DFT results

hydroxylated α-cristobalite SiO₂(101) (single silanols, 4.9 OH/nm²), band of the Si-O stretch of OH bonded to Si and Sn (one mode per cell) at the reacting site after the step Sn-O-H* + HfCl4 → Sn-O-HfCl3* + HCl (earlier: SnCl4 binds at O-H and loses Cl as HCl, then H2O replaces the grafted group's Cl with OH, releasing HCl (three times)), 1.6 nm² cell by r2SCAN+rVV10 (remark: the product may have lower forms) → mean length of the bonds involved in the stretch 1.692 Å, bond-projected interatomic force constant in Cartesian coordinates 16.5 eV/Å²
amorphous InGaZnO₄ with a surface OH density of 6.9 nm⁻², band of the Mo-O stretch of O bonded to Ga and Mo (the higher in wavenumber of 2 such; one mode per cell) at the reacting site after the step O-MoO2Cl* + H2O → O-MoO2(OH)* + HCl (earlier: MoO2Cl2 binds at O-H and loses Cl as HCl), 1.2 nm² cell by r2SCAN+rVV10 (remark: one small patch, and a learned potential made the glass; the product may have lower forms) → mean length of the bonds involved in the stretch 1.735 Å, bond-projected interatomic force constant in Cartesian coordinates 39.7 eV/Å²
pristine Ru(0001) slab, band of the antisymmetric W-F stretch of F bonded to Ru and W (one mode per cell) at the reacting site after the step WF5* → WF4* + F* (earlier: WF6 dissociates at its bond to F), 1.0 nm² cell by rev-vdW-DF2 (remark: the product may have lower forms) → mean length of the bonds involved in the stretch 1.950 Å
β-Si3N4(0001) with 6.0 NH2 and 6.0 NH per nm², band of the antisymmetric N-H stretch of weakly hydrogen-bonded NH2 bonded to Hf and Si (the lower in wavenumber of 2 such; one mode per cell) at the reacting site before the step N-HfCl(NH2)2* + NH3 → N-Hf(NH2)3* + HCl (earlier: HfCl4 binds at N-H and loses Cl as HCl, then NH3 replaces the grafted group's Cl with NH2, releasing HCl (twice)), 1.5 nm² cell by PBEsol → mean length of the bonds involved in the stretch 1.027 Å
H-terminated Si(110) (apart from the reaction site), band of the symmetric Ge-H stretch of GeH3 bonded to Ge (one mode per cell) at the reacting site after the step GeH4(g) → GeH3* + H* (at two bonded surface atoms (bare Ge and bare Ge)), 1.3 nm² cell by PBEsol (remark: the product may have lower forms) → mean length of the bonds involved in the stretch 1.539 Å
adsorbate-free Ge(001)-(2x1), band of the Ge-H stretch of GeH bonded to B and two Ge (one mode per cell) at the reacting site after the step BH3(g) → BH2* + H* (at the two atoms of one dimer (bare Ge and bare Ge)), 2.6 nm² cell by PBEsol (remark: other bonds also changed, which the equation doesn't show; the product may have lower forms) → mean length of the bonds involved in the stretch 1.562 Å
bare Mo(110), band of the symmetric Mo-C stretch of C bonded to three Mo and O (one mode per cell) at the reacting site after the step CoCp(CO)2 → Co(C5H5)(CO)* + CO*, 1.1 nm² cell by r2SCAN+rVV10 (remark: the product may have lower forms) → mean length of the bonds involved in the stretch 2.088 Å, bond-projected interatomic force constant in Cartesian coordinates 10.4 eV/Å², assigned motion's contribution to the vibrational band 71 %